formula  symmetry  theory  maximum zone-centre phonon frequency ω_max of the modelled cell [cm^-1]
KInSe2  I-42d, no. 122  DFT (PBE)  208.7
ordered GeTe0.25S0.75  R3m, no. 160  DFT (PBE)  306.3
SnSi5  Cm  DFT (PBE)  486.7
MgPd2PtN3F3  Pm, no. 6  PET-MAD-S 1.6 (machine-learned potential)  792.0